Computed values

MgCdGe in F-43m | DFT (PBEsol) | ΔE_f: -0.11 eV per atom
W2CoPt2Ni in #99 | DFT (PBEsol) | magnetic moment: 0.34 μB/atom
Fe5Ge in #164, FM spin arrangement | DFT (PBEsol) | ΔE_f: -0.11 eV per atom
ZrS2 (zirconium(IV) sulfide) in #194 | HSE06+D3(BJ) | calculated lowest direct band-gap energy E_dir: 1.677 eV
YZnIn in P63/mmc | HSE06 hybrid DFT (remark: doubtful: it includes the strain energy of another functional's geometry) | ΔE_f: -0.55 eV per atom
MgMnF6 in #149 | PBEsol+DMFT | maximum dynamically screened moment of a d shell in the paramagnetic state: 2.952 μ_B | maximum instantaneous local moment of a d shell: 3.101 μ_B
Mn4Co2GaSi in #115, biaxial ε_∥ = +1.2%, (001) plane | r2SCAN meta-GGA (remark: doubtful: the run may have ended in a false, metastable or unconverged electronic or spin state) | density of electronic states g(E) within roughly 0.2 eV on either side of the Fermi level: 0.924 states/eV per atom | spin polarisation near the Fermi level: -46.26 % | largest atomic spin magnetic moment: 3.032 μ_B
GaAlNBi in #156, in the unit cell of GaAlNSb | r2SCAN meta-GGA | mean nearest-neighbor separation: 2.117 Å | avg. NN distance at the Bi site (4 neighbors): 2.666 Å